{"compound": "corundum (Al2O3)", "system": "complex formed by calcium on the aluminum site and interstitial hydrogen, charge +2, spin 1, about C1 symmetry, nucleus: O with 4 Al at 1.88 to 2.12 Å and 1 O at 2.14 Å, 7.11 Å from the atom with the most spin", "method": "DD-PBE0 on HSE06 geometries", "Fermi contact hyperfine coupling a_iso of ¹⁷O [MHz]": -31.4, "electron–nuclear dipolar coupling constant T for ¹⁷O (A∥ = A_iso + 2T) [MHz]": -39.3, "¹⁷O C_Q [MHz]": -8.41, "Voronoi spin population of the atom [electrons]": 0.476}
{"compound": "gallium zinc oxide (amorphous, 5 Ga per 1 Zn)", "system": "Ga atom (bonded to 6 O; 3.56 Å from the defect) at interstitial H (charge -1; as H on metal; nearest metals Zn at 1.7 Å, Ga at 1.7 Å, Zn at 2.5 Å, Ga at 2.9 Å and Ga at 3.1 Å)", "method": "LAK on r²SCAN geometries", "remark": "such values missed their lab check; a learned potential made the glass; usually not the lowest form at this charge", "⁷¹Ga quadrupole coupling constant (C_Q) [MHz]": 21.4}
{"compound": "amorphous SiO2 with a surface F coverage of 4.1 nm⁻²", "system": "etch step (*O)2SiF2 + NF3(g) → (*O)SiF3 + *ONF2 (NF3 breaking the Si-O back bond), at the Si that starts bonded to F at 1.56, F at 1.58, O at 1.60 and O at 1.61 Å, whose 1.61 Å bond breaks, 1.45 nm² cell", "method": "RPBE//r²SCAN+rVV10", "remark": "not checked against measurements; one patch of a glass that a learned potential made; one site of one small amorphous model; the surface is metastable, as it has a lower form", "binding energy of the reactant to the surface (negative if bound) [eV]": 0.27, "product energy minus the sum of the isolated reactant energies [eV]": 0.22, "E(product) − E(separated reactants) at the best site found [eV]": 0.03}
{"compound": "zinc-blende GaP", "space_group": "F-43m", "system": "Si on Ga's site next to Zn on Ga's site, charge 0, Cs symmetry, local vibrational mode: the 2nd highest of 3", "method": "r²SCAN", "ω_harm [1/cm]": 452, "harmonic vibrational frequency (64-site supercell, single k-point) [1/cm]": 452, "harmonic LVM frequency ω with ³⁰Si instead of ²⁸Si as the defect Si atom [1/cm]": 444}